DFT results

According to r²SCAN+rVV10 with independent particles and HSE06's gap, orthorhombic Sr$_{2}$HgAs$_{2}$ (Cmc2$_{1}$) has an absorption coefficient at 1310 nm of 1.47 per μm.